Crystal	Space group	Method	Result
LaMgRbS3	Cmcm	r2SCAN+rVV10	atomic volume 29 A^3/atom
Ca5P9	Fdd2	DFT-r2SCAN	theoretical density 2.61 g/cm3